First-principles data

α-quartz SiO2(0001) with 9.7 geminal silanols per nm² plus 2.8 HF per nm², one impact of a neutral 50 eV Ar atom, incident along the normal, on a line that passes 1.49 Å from H 2.4 Å above the top and 1.65 Å from O 1.6 Å above the top, slab at 0 K, depths below the host's highest atom, negative above it
functional: r²SCAN molecular dynamics
remark: the total energy wasn't well conserved; one trajectory, not a mean
ΔPE at 0.8 fs: -0.03 eV
ΔPE at 5 fs: -0.01 eV
ΔPE at 9.2 fs: 0.32 eV
ΔPE at 13.4 fs: 1.74 eV
ΔPE at 17.6 fs: 4.15 eV
ΔPE at 22 fs: 5.91 eV

bare Si0.5Ge0.5(100), with buckled dimers (p(2×2)), one impact of a neutral 50 eV Ar atom, incident at 75° from the normal, on a line that passes 1.37 Å from Ge 1.4 Å below the top and 1.78 Å from Si 0.9 Å below the top, slab at 0 K, depths below the host's highest atom, negative above it
functional: r²SCAN molecular dynamics
remark: one trajectory, not a mean
ΔPE at 25.9 fs: -0.02 eV
ΔPE at 30.1 fs: -0.04 eV
ΔPE at 72 fs: 0.34 eV
ΔPE at 99.5 fs: 5.45 eV
ΔPE at 111 fs: 2.02 eV
ΔPE at 158.6 fs: 3.36 eV

free sheet of graphene, one impact of a neutral 25 eV F atom, incident along the normal, on a line that passes 1.10 Å from C at the top and 1.11 Å from C at the top, slab at 0 K, depths below the host's highest atom, negative above it
functional: r²SCAN molecular dynamics
remark: one trajectory, not a mean
ΔPE at 35.2 fs: 14.54 eV
ΔPE at 46.2 fs: 14.63 eV
ΔPE at 68.6 fs: 11.53 eV
ΔPE at 77.2 fs: 11.48 eV
ΔPE at 85.9 fs: 10.79 eV
ΔPE at 104.3 fs: 10.80 eV

S-modified Cu(110) (8.4 S nm⁻² added to the bare surface), recoil ejection of S from the surface, outermost surface S, 4-fold coordinated to Cu, one run after a 6.292 eV kick straight out along the normal, lateral cell area 0.72 nm², 0 K
functional: r²SCAN molecular dynamics
ΔPE at 96.49 fs: 4.75 eV
ΔPE at 133.91 fs: 5.26 eV

bare MgO(100), one impact of a neutral 35 eV Ar atom, incident along the normal, aimed at a point 0.1 Å from the middle of the widest gap between the top atoms, on a line that passes 1.40 Å from O at the top and 1.45 Å from Mg at the top, slab at 0 K, depths below the host's highest atom, negative above it
functional: r²SCAN molecular dynamics
remark: the total energy wasn't well conserved; one trajectory, not a mean
ΔPE at 250.9 fs: 11.47 eV
ΔPE at 334.2 fs: 9.02 eV

reconstructed a-Al2O3 surface with F, one impact of a neutral 25 eV Ar atom, incidence along the surface normal, impact parameter 1.32 Å with respect to F at height 0.7 Å and 1.45 Å with respect to Al at depth 0.5 Å, surface temperature 0 K, depth counted downward from the top host atom
functional: r²SCAN molecular dynamics
remark: one trajectory, not a mean; a learned potential made the glass
ΔPE at 194.5 fs: 9.47 eV

chlorinated monoclinic HfO2(-111), with 2.3 terminal Cl and 6.9 bridging Cl per nm², one impact of a neutral 15 eV Ar atom, incident along the normal, aimed at a point 0.1 Å from the middle of the widest gap between the top atoms, on a line that passes 0.14 Å from O 0.6 Å below the top and 1.89 Å from Hf 0.1 Å below the top, slab at 0 K, depths below the host's highest atom, negative above it
functional: r²SCAN molecular dynamics
remark: the total energy wasn't well conserved; one trajectory, not a mean
ΔPE at 309.3 fs: 5.50 eV

MoS2 monolayer with 8.6 added Cl atoms/nm², recoil ejection of MoCl5 from the surface, recoil: 1.24 eV to whole MoCl5, direction: outward normal, surface attachment: 1 Mo-S bond, depth of group's Mo below highest atom: 1.66 Å, cell: 1.40 nm², temperature: 0 K, one trajectory
functional: r²SCAN molecular dynamics
ΔPE at 58.47 fs: 0.33 eV
ΔPE at 139.15 fs: 0.65 eV
ΔPE at 253.81 fs: 0.82 eV
ΔPE at 385.46 fs: 0.78 eV
ΔPE at 529.84 fs: 0.80 eV
ΔPE at 665.73 fs: 0.76 eV

bare cubic TaN(100), recoil ejection of Ta from the surface, single trajectory, Ta bonded to 5 N atoms of the slab and 0.35 Å lower than the highest atom, given 9.477 eV of kinetic energy along the outward normal, 0.77 nm² supercell, T = 0 K
functional: r²SCAN molecular dynamics
ΔPE at 204.48 fs: 8.48 eV
ΔPE at 269.04 fs: 8.47 eV

β-Si3N4(0001) with 6.0 NH2 and 6.0 NH per nm², then modified (NH2 replaced by Br: 0.7 per nm²), recoil ejection of SiBr from the surface, single trajectory, recoil energy 64.16 eV, whole SiBr group kicked along the outward surface normal, 3 Si–N bonds to the surface, group's Si atom 2.30 Å below the topmost atom, 1.50 nm² cell, 0 K
functional: r²SCAN molecular dynamics
ΔPE at 5.05 fs: 2.33 eV
ΔPE at 10.12 fs: 6.04 eV
ΔPE at 15.23 fs: 8.76 eV
ΔPE at 20.34 fs: 10.40 eV
ΔPE at 25.47 fs: 11.55 eV
ΔPE at 30.62 fs: 12.78 eV

freestanding 1L h-BN, recoil ejection of N from the surface, cell 4.06 nm², 0 K, highest N in the slab (3 N-B bonds to the surface) recoiling with 20.71 eV at 25° from the outward normal, azimuth random and open, single trajectory
functional: r²SCAN molecular dynamics
ΔPE at 39.62 fs: 14.61 eV
ΔPE at 49.08 fs: 14.38 eV

initially bare W(110), then modified (added O: 4.7 per nm²), recoil ejection of WO from the surface, kick along the outward normal to the group WO as a whole with ligands that it shared with its neighbours, which has 10 W-W, 1 W-O and 2 O-W bonds to the surface and whose W lies 1.15 Å below the highest atom, 0.85 nm² cell at 0 K, one trajectory after a recoil of 16.07 eV
functional: r²SCAN molecular dynamics
ΔPE at 133.54 fs: 11.57 eV
ΔPE at 166.64 fs: 12.72 eV
ΔPE at 207.06 fs: 11.79 eV